dangling bond on an As atom bonded to one Al, one Ga and one In, near the interface of Al₂O₃ with As-terminated In₀.₅Ga₀.₅As(001), 1.0 Å into the In0.5Ga0.5As from interface 2, the lower As-terminated (001) face of In0.5Ga0.5As against Al2O3, total charge 0, reaction: As-H → bare As + H in a nearby bond; RPBE + transition-state theory with a kT/h prefactor (remark: one path at one site in one model; the bonds that change differ from those named; not checked against measurements); log10(k_forward [s⁻¹]), ZPE included, at 125 °C -2.0; log10(k_forward [s⁻¹]), ZPE included, at 400 °C 4.3
N dangling-bond defect (two Si back bonds) near the nitrogen-incorporated SiO₂/Si(110) interface, 0.3 Å into the amorphous SiO2 from interface 2, total charge 0, reaction: N• + H2 → N-H + H; LC-ωPBE + transition-state theory with a kT/h prefactor (remark: one path at one site in one model; the released atom ends up bonded, not free; not checked against measurements); log10(k_forward [s⁻¹]), ZPE included, at 125 °C 7.3; log10(k_forward [s⁻¹]), ZPE included, at 400 °C 9.8; log10(k_reverse [s⁻¹]) at 125 °C, incl. ZPE -6.0; log10(k_reverse [s⁻¹]) at 400 °C, incl. ZPE 2.0
C DB with three Si nearest neighbours near the interface of SiO₂/4H-SiC, polar faces, 0.8 Å into the 4H-SiC from interface 2, the C face, (000-1), of 4H-SiC against SiO2, total charge 0, reaction: C-H → bare C + H in a nearby bond; HISS + transition-state theory with a kT/h prefactor (remark: one path at one site in one model; the same calculation in HSE06 missed its lab check); log10(k_forward [s⁻¹]), ZPE included, at 125 °C -34.1; log10(k_forward [s⁻¹]), ZPE included, at 400 °C -14.7; log10(k_reverse [s⁻¹]) at 125 °C, incl. ZPE 9.1; log10(k_reverse [s⁻¹]) at 400 °C, incl. ZPE 10.9
silicon dangling bond with two Si neighbors and one O neighbor, near the interface of a HfO₂/SiO₂ bilayer on Si(001), 0.6 Å into the Si from interface 1, the upper (001) face of Si against SiO2, total charge 0, reaction: Si• + HCl → Si-Cl + H; r²SCAN + transition-state theory with a kT/h prefactor (remark: one path at one site in one model; the released atom ends up bonded, not free; not checked against measurements); log10(k_forward [s⁻¹]), ZPE included, at 125 °C 9.2; log10(k_forward [s⁻¹]), ZPE included, at 400 °C 11.0
•Si≡O3 defect near the interface of SiO₂ on Si-strained Si₀.₇₅Ge₀.₂₅(001), 3.6 Å into the amorphous SiO2 from interface 2, total charge 0, reaction: Si-Cl + H2O → Si-OH + HCl; HSE06 + transition-state theory with a kT/h prefactor (remark: one path at one site in one model; the reactants have a lower arrangement; not checked against measurements); log10(k_forward [s⁻¹]), ZPE included, at 125 °C -0.9; log10(k_forward [s⁻¹]), ZPE included, at 400 °C 5.0
V_O near the interface of HfO₂/SiO₂ on Si₀.₇₅Ge₀.₂₅(001) pseudomorphically strained to Si, 0.7 Å into the amorphous SiO2 from interface 1, the upper (001) face of Si0.75Ge0.25 against SiO2, total charge 0, reaction: Si-Si + H2 → Si-H + H-Si; HISS + transition-state theory with a kT/h prefactor (remark: one path at one site in one model; the reactants have a lower arrangement; not checked against measurements); log10(k_forward [s⁻¹]), ZPE included, at 125 °C -3.1; log10(k_forward [s⁻¹]), ZPE included, at 400 °C 3.7
O vacancy near the amorphous HfO₂/amorphous InGaZn₄O₇ interface, 0.9 Å into the amorphous InGaZn4O7 from interface 2, total charge +1, reaction: H in the O vacancy → the vacancy + H on a nearby anion; HISS + transition-state theory with a kT/h prefactor (remark: one path at one site in one model; not checked against measurements); log10(k_forward [s⁻¹]), ZPE included, at 125 °C -3.6; log10(k_forward [s⁻¹]), ZPE included, at 400 °C 3.4; log10(k_reverse [s⁻¹]) at 125 °C, incl. ZPE -2.0; log10(k_reverse [s⁻¹]) at 400 °C, incl. ZPE 4.3
O vacancy near the amorphous Al₂O₃/amorphous InGa₃Zn₂O₈ interface, 0.7 Å into the amorphous Al2O3 from interface 1, total charge 0, reaction: the O vacancy + H2 → 2 H on its cations; HISS + transition-state theory with a kT/h prefactor (remark: one path at one site in one model; the reactants have a lower arrangement; not checked against measurements); log10(k_forward [s⁻¹]), ZPE included, at 125 °C 8.5; log10(k_forward [s⁻¹]), ZPE included, at 400 °C 10.5
Ga DB backed by three N atoms near the interface of Si₃N₄ with the polar faces of GaN, 0.6 Å into the GaN from interface 1, the Ga face, (0001), of GaN against Si3N4, total charge 0, reaction: Ga-H + H′2 → Ga-H′ + HH′; HSE06 + transition-state theory with a kT/h prefactor (remark: one path at one site in one model; the H2 is bound to the site; not checked against measurements); log10(k_forward [s⁻¹]), ZPE included, at 125 °C 3.4; log10(k_forward [s⁻¹]), ZPE included, at 400 °C 7.5
Si dangling bond back-bonded to two N and one O near the Si₄O₅N₂/Si(001) interface, 1.9 Å into the amorphous Si4O5N2 from interface 1, total charge 0, reaction: Si-H → bare Si + H on a nearby anion; RPBE + transition-state theory with a kT/h prefactor (remark: one path at one site in one model; not checked against measurements); log10(k_forward [s⁻¹]), ZPE included, at 125 °C -24.7; log10(k_forward [s⁻¹]), ZPE included, at 400 °C -9.1; log10(k_reverse [s⁻¹]) at 125 °C, incl. ZPE 7.6; log10(k_reverse [s⁻¹]) at 400 °C, incl. ZPE 10.0
a regular In-O bond near the interface of amorphous Al2O3 on amorphous In3GaZn2O8, 3.3 Å into the amorphous In3GaZn2O8 from interface 2, total charge 0, reaction: among the atoms of In-O + HF, a step that breaks Zn-O and O-H and forms Zn-O, Zn-O and O-H; r²SCAN+rVV10 + transition-state theory with a kT/h prefactor (remark: one path at one site in one model; a more direct path may be much lower; not checked against measurements); log10(k_forward [s⁻¹]), ZPE included, at 125 °C 0.4; log10(k_forward [s⁻¹]), ZPE included, at 400 °C 5.7; log10(k_reverse [s⁻¹]) at 125 °C, incl. ZPE -4.0; log10(k_reverse [s⁻¹]) at 400 °C, incl. ZPE 3.1
a Si dangling bond (backed by three N) near the interface of Si3N4 on the polar faces of Al0.25Ga0.75N, 1.0 Å into the amorphous Si3N4 from interface 2, the N face, (000-1), of Al0.25Ga0.75N against Si3N4, total charge +1, reaction: Si-H + H on an anion → bare Si + H2; r²SCAN + transition-state theory with a kT/h prefactor (remark: one path at one site in one model; not checked against measurements); log10(k_forward [s⁻¹]), ZPE included, at 125 °C -8.7; log10(k_forward [s⁻¹]), ZPE included, at 400 °C 0.4
regular Si-O bond near the a-SiO₂/a-InGaZnO₄ interface, 0.4 Å into the amorphous InGaZnO4 from interface 1, total charge 0, reaction: Si-O + H2S → Si-SH + H-O; r²SCAN+rVV10 + transition-state theory with a kT/h prefactor (remark: one path at one site in one model; not checked against measurements); log10(k_forward [s⁻¹]), ZPE included, at 125 °C -32.0; log10(k_forward [s⁻¹]), ZPE included, at 400 °C -13.4; log10(k_reverse [s⁻¹]) at 125 °C, incl. ZPE -13.2; log10(k_reverse [s⁻¹]) at 400 °C, incl. ZPE -2.3
near-interface Ge dangling bond with three O back-bonds at GeO₂/Ge(001), 3.7 Å into the amorphous GeO2 from interface 2, total charge +1, reaction: Ge-H + H on an anion → bare Ge + H2; r²SCAN + transition-state theory with a kT/h prefactor (remark: one path at one site in one model; not checked against measurements); log10(k_forward [s⁻¹]), ZPE included, at 125 °C -2.6; log10(k_forward [s⁻¹]), ZPE included, at 400 °C 3.9
a regular In-O bond near the interface of amorphous Al2O3 on amorphous InGaZn4O7, 2.0 Å into the amorphous InGaZn4O7 from interface 2, total charge 0, reaction: In-O + H2 → In-H + H-O; HSE06 + transition-state theory with a kT/h prefactor (remark: one path at one site in one model; not checked against measurements); log10(k_forward [s⁻¹]), ZPE included, at 125 °C 4.7; log10(k_forward [s⁻¹]), ZPE included, at 400 °C 8.3; log10(k_reverse [s⁻¹]) at 125 °C, incl. ZPE 6.2; log10(k_reverse [s⁻¹]) at 400 °C, incl. ZPE 9.2
Si dangling bond back-bonded to two N and one O near the Si₂N₂O/Si(001) interface, 3.4 Å into the amorphous Si2N2O from interface 2, total charge 0, reaction: Si-H + H2O → Si-OH + H2; HSE06 + transition-state theory with a kT/h prefactor (remark: one path at one site in one model; not checked against measurements); log10(k_forward [s⁻¹]), ZPE included, at 125 °C -8.9; log10(k_forward [s⁻¹]), ZPE included, at 400 °C 0.2; log10(k_reverse [s⁻¹]) at 125 °C, incl. ZPE -17.1; log10(k_reverse [s⁻¹]) at 400 °C, incl. ZPE -4.6
Si dangling-bond defect of the Si_2O≡Si type near the interface of Al₂O₃ on Si(001), 0.6 Å into the Si from interface 1, the upper (001) face of Si against Al2O3, total charge 0, reaction: Si• + HF → Si-F + H; HSE06 + transition-state theory with a kT/h prefactor (remark: one path at one site in one model; a route with other bond changes is lower; the released atom ends up bonded, not free; not checked against measurements); log10(k_forward [s⁻¹]), ZPE included, at 125 °C -4.5; log10(k_forward [s⁻¹]), ZPE included, at 400 °C 2.8; log10(k_reverse [s⁻¹]) at 125 °C, incl. ZPE -8.0; log10(k_reverse [s⁻¹]) at 400 °C, incl. ZPE 0.8
Ge dangling bond backed by two Si and one Ge near the interface of SiO₂ on relaxed Si₀.₅Ge₀.₅(001), 0.5 Å into the Si0.5Ge0.5 from interface 2, total charge 0, reaction: Ge• + H2 → Ge-H + H; r²SCAN + transition-state theory with a kT/h prefactor (remark: one path at one site in one model; the released atom ends up bonded, not free; more than one step, with one saddle converged; the same calculation in HSE06 missed its lab check); log10(k_forward [s⁻¹]), ZPE included, at 125 °C -4.8; log10(k_forward [s⁻¹]), ZPE included, at 400 °C 2.7
O vacancy in the near-interface region of crystalline monoclinic HfO₂(001) on amorphous SiO₂, 1.5 Å into the monoclinic HfO2 from interface 1, total charge +1, reaction: H in the O vacancy → the vacancy + H on a nearby anion; HSE06 + transition-state theory with a kT/h prefactor (remark: one path at one site in one model; not checked against measurements); log10(k_forward [s⁻¹]), ZPE included, at 125 °C -16.7; log10(k_forward [s⁻¹]), ZPE included, at 400 °C -4.3; log10(k_reverse [s⁻¹]) at 125 °C, incl. ZPE 7.9; log10(k_reverse [s⁻¹]) at 400 °C, incl. ZPE 10.2